compound  space group  theory  remark  mixing energy relative to Ga7AlP3As5 and Ga7AlSb3As5 in the Pm structure [meV/atom]
Ga7AlSbP2As5  Pm  DFT (r2SCAN)  doubtful: it includes the strain energy of another functional's geometry  11.49